Calculations on SnGeCSi5 (P222) (-1.5% uniaxial strain along [001]) with TASK yield a D(E) averaged from about 0.2 eV below to about 0.2 eV above EF of 0.062 states/eV per atom.